First-principles data

| compound | symmetry | case | functional | remark | top optical phonon [cm-1] |
|---|---|---|---|---|---|
| Ba2PbSnSe3S | Pm | -1% strain applied along the [001] axis | PET-OMat-S (machine-learned potential) | without LO-TO splitting | 181 |
| ordered Cs0.5Rb0.5Se | Pmc2_1 | - | PET-OMAD-S+D3(BJ) (machine-learned potential) | without LO-TO splitting | 254 |
| Hf2GeS4Se2 | Cm | -1.5% uniaxial strain along [010], other dimensions held | HSE06+D3(BJ) | without LO-TO splitting | 373 |
| In4NAs3 | P3m1 | at 1.5 GPa | GFN1-xTB (tight binding) | without LO-TO splitting | 434 |
| IrNi5 | Cmmm | (010) in-plane biaxial strain of -1.5% | SevenNet-l3i5 (machine-learned potential) | without LO-TO splitting | 280 |
| Cu2GaBS4 | I-4 | +1.5% strain applied along the [100] axis | LC-ωPBE | without LO-TO splitting | 703 |
| Ru5Rh3 | Amm2 | - | DFT-PBEsol | without LO-TO splitting | 253 |
| YCr2SiP | I4mm | - | hybrid DFT (HSE06) | not the ground state; doubtful; without LO-TO splitting | 390 |
| ordered PdGe0.2Si0.8 | P4/mmm | - | PET-MAD-S 1.6 (machine-learned potential) | without LO-TO splitting | 305 |
| K2TlTaSe4 | I-42m | on the lattice of Rb2TlTaSe4 | DFT-PBEsol | without LO-TO splitting | 268 |
| Ca3Al2As4 | C2/c | (010) in-plane biaxial strain of +2.4%, no out-of-plane cell relaxation | hybrid DFT (HSE06) | without LO-TO splitting | 356 |
| Ga2SSe2 | Cm | - | DFT-PBEsol | without LO-TO splitting | 325 |
| Hf2Sn | I4/mmm | - | DFT (r2SCAN) | without LO-TO splitting | 154 |
| PtNiCuAl3 | P4mm | - | vdW-DF2 | without LO-TO splitting | 328 |
| Ga3Al2BN6 | P3m1 | - | PET-OMat-S (machine-learned potential) | without LO-TO splitting | 1095 |
| YScZn2 | P4/mmm | - | hybrid DFT (HSE06) | without LO-TO splitting | 193 |